We ran HSE06 on a V_O–2H complex near the a-SiO2/a-InGaZnO4 interface in model 2 (1.3 Å into the amorphous InGaZnO4 from interface 2) (remark: one site in one model; a lower structure may be missing; not checked against measurements) and found that its binding energy against dissociation into 2 free H atoms (positive = bound), with charge +2 conserved is 5.63 eV and its energy required to remove 2 H as free atoms, with E_F at the CBM of amorphous InGaZnO4 is 5.63 eV.